Q: What does MS0 give for rhombohedral Hf2NbMoC4 [R3m, rhombohedral] (remark: doubtful: it includes the strain energy of another functional's geometry)?
A: The E_f is -0.54 eV atom⁻¹.